amorphous In-Ga-Zn oxide (In:Ga:Zn = 4:1:1), hydroxyl's O at interstitial H (charge +1) by r2SCAN with half a core hole (remark: such values missed their lab check; a learned potential made the glass; some sites aren't minima in HSE06; some sites include a lasting rearrangement of the glass) -> highest value over 30 sites of the oxygen K-edge X-ray absorption onset shift, referenced to the same atom without the defect 2.59 eV, 1σ width of the distribution of O K-edge absorption onset shifts over 30 sites 0.39 eV, O K-edge XAS onset shift versus the same atom in the defect-free cell, averaged over 4 sites with 2 In neighbours 2.06 eV, avg. O K-edge XAS ΔE_onset (4 sites bonded to 2 In + 1 Ga, ref. same atom without defect) 2.04 eV, avg. O K-edge XAS ΔE_onset (6 sites bonded to 2 In + 1 Zn, ref. same atom without defect) 1.86 eV, O K-edge XAS onset shift versus the same atom in the defect-free cell, averaged over 11 sites with 3 In neighbours 2.07 eV
amorphous Ga-Zn oxide (Ga:Zn = 1:5), O atom (neighbours Ga at 1.89 Å (which has 4 O), Zn at 1.92 Å (3 O), Zn at 2.06 Å (4 O), Zn at 2.29 Å (4 O); 2.72 Å from the defect) at an O vacancy (charge +2; the missing O was bonded to 1 Ga and 3 Zn; nearest metals Zn at 2.0 Å, Zn at 2.4 Å, Zn at 2.6 Å, Ga at 2.6 Å and Zn at 3.0 Å) by LAK with a full core hole on r2SCAN geometries (remark: such values missed their lab check; a learned potential made the glass) -> E_onset(with defect) − E_onset(without defect) for the same atom's O K-edge absorption -0.40 eV, O K-edge absorption centroid shift relative to the same atom without the defect -0.17 eV
amorphous mixed oxide of indium, gallium and zinc in the atomic proportions 2:1:3, O atom (of a hydroxyl; neighbours Zn at 1.89 Å (which has 4 O), Zn at 2.04 Å (5 O), In at 2.30 Å (6 O); H at 0.970 Å; 0.97 Å from the defect) at interstitial H (charge +1; as a hydroxyl; nearest metals Zn at 2.3 Å, Zn at 2.4 Å, Ga at 2.5 Å, In at 2.9 Å and In at 2.9 Å) by r2SCAN with a full core hole (remark: such values missed their lab check; a learned potential made the glass) -> E_onset(with defect) − E_onset(without defect) for the same atom's O K-edge absorption 1.85 eV, O K-edge absorption centroid shift relative to the same atom without the defect 1.03 eV
gallium zinc oxide (amorphous, 2 Ga per 1 Zn), O atom (neighbours Ga at 1.86 Å (which has 4 O), Ga at 1.90 Å (5 O), Ga at 2.04 Å (5 O); 3.81 Å from the defect) at an O vacancy (charge 0; the missing O was bonded to 3 Ga; nearest metals Ga at 1.4 Å, Ga at 1.6 Å, Ga at 2.3 Å, Zn at 3.2 Å and Ga at 3.3 Å) by r2SCAN with a full core hole (remark: such values missed their lab check; a learned potential made the glass) -> E_onset(with defect) − E_onset(without defect) for the same atom's O K-edge absorption -0.30 eV, O K-edge absorption centroid shift relative to the same atom without the defect 0.09 eV
amorphous InGaZnO4 quenched at 270 K/ps, O atom (of those within 4 Å) whose 1s level changes most at an O vacancy (charge 0) by r2SCAN with a full core hole (remark: such values missed their lab check; a learned potential made the glass; some sites may ionize in a larger cell; some sites aren't minima in HSE06; some sites include a lasting rearrangement of the glass) -> avg. O K-edge XAS ΔE_onset (3 sites bonded to 2 In + 2 Zn, ref. same atom without defect) -0.21 eV, O K-edge XAS onset shift versus the same atom in the defect-free cell, averaged over 4 sites with 3 In neighbours -0.38 eV, per-atom defect-induced shift of the O K-edge onset, averaged over the 3 O sites coordinated by 1 In, 1 Ga and 1 Zn -0.39 eV, average shift in the center of gravity of the O K-edge absorption spectrum relative to the same atom without the defect (32 sites) -0.05 eV, O K-edge XANES centroid shift vs. the same atom without the defect (min of 32 sites) -0.41 eV, shift in the center of gravity of the O K-edge absorption spectrum relative to the same atom in the defect-free structure, highest value among 32 sites 0.28 eV
indium gallium oxide (amorphous, 2 In per 1 Ga), O atom (of a hydroxyl; neighbours Ga at 1.89 Å (which has 4 O), In at 2.33 Å (6 O), In at 2.35 Å (6 O); H at 1.003 Å; 1.0 Å from the defect) at interstitial H (charge +1; as a hydroxyl; nearest metals Ga at 2.3 Å, In at 2.4 Å, Ga at 2.6 Å, In at 3.0 Å and In at 3.4 Å) by r2SCAN with half a core hole (remark: such values missed their lab check; a learned potential made the glass) -> E_onset(with defect) − E_onset(without defect) for the same atom's O K-edge absorption 1.85 eV, O K-edge absorption centroid shift relative to the same atom without the defect 1.32 eV
indium zinc oxide (amorphous, 1 In per 3 Zn), O atom (of a hydroxyl; neighbours Zn at 2.02 Å (which has 4 O), Zn at 2.06 Å (4 O), In at 2.20 Å (5 O); H at 0.990 Å; 0.99 Å from the defect) at interstitial H (charge +1; as a hydroxyl; nearest metals Zn at 2.4 Å, Zn at 2.4 Å, Zn at 2.6 Å, Zn at 2.6 Å and In at 2.6 Å) by LAK with a full core hole on r2SCAN geometries (remark: such values missed their lab check; a learned potential made the glass) -> E_onset(with defect) − E_onset(without defect) for the same atom's O K-edge absorption 1.96 eV, O K-edge absorption centroid shift relative to the same atom without the defect 1.06 eV
indium zinc oxide (amorphous, 1 In per 2 Zn), O atom (neighbours Zn at 1.88 Å (which has 3 O), In at 2.16 Å (5 O), In at 2.23 Å (6 O), In at 2.51 Å (6 O); 2.62 Å from the defect) at an O vacancy (charge +2; the missing O was bonded to 2 In and 2 Zn; nearest metals In at 2.2 Å, Zn at 2.3 Å, Zn at 2.4 Å, In at 2.6 Å and Zn at 3.4 Å) by r2SCAN with a full core hole (remark: such values missed their lab check; a learned potential made the glass; includes a lasting rearrangement of the glass) -> E_onset(with defect) − E_onset(without defect) for the same atom's O K-edge absorption -0.35 eV, O K-edge absorption centroid shift relative to the same atom without the defect -0.18 eV
amorphous mixed oxide of indium, gallium and zinc in the atomic proportions 1:3:2, O atom (neighbours Ga at 1.85 Å (which has 4 O), Ga at 1.90 Å (4 O), Zn at 1.92 Å (4 O); 2.28 Å from the defect) at an O vacancy (charge 0; the missing O was bonded to 1 In, 1 Ga and 2 Zn; nearest metals In at 1.5 Å, Zn at 1.8 Å, Ga at 2.0 Å, Zn at 2.5 Å and Ga at 3.6 Å) by r2SCAN with a full core hole (remark: such values missed their lab check; a learned potential made the glass) -> E_onset(with defect) − E_onset(without defect) for the same atom's O K-edge absorption -0.10 eV, O K-edge absorption centroid shift relative to the same atom without the defect -0.17 eV
indium zinc oxide (amorphous, 1 In per 5 Zn), hydroxyl's O at interstitial H (charge +1) by r2SCAN with a full core hole (remark: such values missed their lab check; a learned potential made the glass; some sites include a lasting rearrangement of the glass) -> O K-edge onset shift relative to the same atom without the defect, averaged over 27 sites 1.59 eV, change in onset energy of an atom's O K-edge absorption on introducing the defect, lowest of 27 sites 0.64 eV, highest value over 27 sites of the oxygen K-edge X-ray absorption onset shift, referenced to the same atom without the defect 2.21 eV, 1σ width of the distribution of O K-edge absorption onset shifts over 27 sites 0.36 eV, avg. O K-edge XAS ΔE_onset (6 sites bonded to 1 In + 2 Zn, ref. same atom without defect) 1.78 eV, O K-edge XAS onset shift versus the same atom in the defect-free cell, averaged over 19 sites with 3 Zn neighbours 1.54 eV
amorphous mixed oxide of indium, gallium and zinc in the atomic proportions 1:1:2, O atom (of a hydroxyl; neighbours Zn at 1.99 Å (which has 4 O), In at 2.27 Å (6 O), In at 2.36 Å (6 O); H at 0.967 Å; 0.97 Å from the defect) at interstitial H (charge +1; as a hydroxyl; nearest metals Zn at 2.4 Å, In at 2.6 Å, In at 2.7 Å, Zn at 2.9 Å and Zn at 3.0 Å) by r2SCAN with half a core hole (remark: such values missed their lab check; a learned potential made the glass) -> E_onset(with defect) − E_onset(without defect) for the same atom's O K-edge absorption 2.61 eV, O K-edge absorption centroid shift relative to the same atom without the defect 1.29 eV
amorphous Ga-Zn oxide (Ga:Zn = 5:1), O atom (of a hydroxyl; neighbours Ga at 1.88 Å (which has 4 O), Ga at 1.91 Å (5 O); H at 0.997 Å; 1.0 Å from the defect) at interstitial H (charge +1; as a hydroxyl; nearest metals Ga at 2.5 Å, Ga at 2.6 Å, Ga at 2.6 Å, Ga at 2.7 Å and Ga at 3.3 Å) by r2SCAN with a full core hole (remark: such values missed their lab check; a learned potential made the glass; includes a lasting rearrangement of the glass) -> E_onset(with defect) − E_onset(without defect) for the same atom's O K-edge absorption 0.83 eV, O K-edge absorption centroid shift relative to the same atom without the defect 1.13 eV
gallium zinc oxide (amorphous, 1 Ga per 2 Zn), O atom (neighbours Ga at 1.83 Å (which has 4 O), Ga at 1.95 Å (5 O), Zn at 2.14 Å (4 O), Zn at 2.37 Å (5 O); 2.97 Å from the defect) at an O vacancy (charge +2; the missing O was bonded to 2 Ga and 1 Zn; nearest metals Zn at 2.8 Å, Ga at 2.9 Å, Ga at 3.0 Å, Zn at 3.0 Å and Ga at 3.3 Å) by r2SCAN with half a core hole (remark: such values missed their lab check; a learned potential made the glass; includes a lasting rearrangement of the glass) -> E_onset(with defect) − E_onset(without defect) for the same atom's O K-edge absorption 0.23 eV, O K-edge absorption centroid shift relative to the same atom without the defect -0.20 eV
gallium zinc oxide (amorphous, 1 Ga per 1 Zn), O atom (of a hydroxyl; neighbours Ga at 1.83 Å (which has 4 O), Ga at 1.92 Å (5 O); H at 1.013 Å; 1.01 Å from the defect) at interstitial H (charge +1; as a hydroxyl; nearest metals Zn at 2.5 Å, Ga at 2.5 Å, Ga at 2.5 Å, Ga at 2.6 Å and Zn at 2.8 Å) by r2SCAN with a full core hole (remark: such values missed their lab check; a learned potential made the glass; includes a lasting rearrangement of the glass) -> E_onset(with defect) − E_onset(without defect) for the same atom's O K-edge absorption 1.09 eV, O K-edge absorption centroid shift relative to the same atom without the defect 0.94 eV
amorphous mixed oxide of indium, gallium and zinc in the atomic proportions 3:1:1, O atom (neighbours Ga at 1.88 Å (which has 4 O), Zn at 2.14 Å (4 O), In at 2.14 Å (5 O), In at 2.18 Å (6 O); 2.6 Å from the defect) at an O vacancy (charge 0; the missing O was bonded to 2 In and 2 Zn; nearest metals Zn at 1.4 Å, Zn at 1.5 Å, In at 2.4 Å, In at 2.6 Å and Zn at 3.6 Å) by r2SCAN with half a core hole (remark: such values missed their lab check; a learned potential made the glass) -> E_onset(with defect) − E_onset(without defect) for the same atom's O K-edge absorption -0.59 eV, O K-edge absorption centroid shift relative to the same atom without the defect -0.18 eV
indium gallium oxide (amorphous, 1 In per 2 Ga), O atom (neighbours Ga at 1.85 Å (which has 4 O), Ga at 1.89 Å (4 O), Ga at 2.05 Å (5 O); 2.8 Å from the defect) at an O vacancy (charge +2; the missing O was bonded to 1 In and 2 Ga; nearest metals In at 2.1 Å, Ga at 2.2 Å, Ga at 2.4 Å, Ga at 3.0 Å and Ga at 3.7 Å) by r2SCAN with a full core hole (remark: such values missed their lab check; a learned potential made the glass; includes a lasting rearrangement of the glass) -> E_onset(with defect) − E_onset(without defect) for the same atom's O K-edge absorption 0.46 eV, O K-edge absorption centroid shift relative to the same atom without the defect 0.13 eV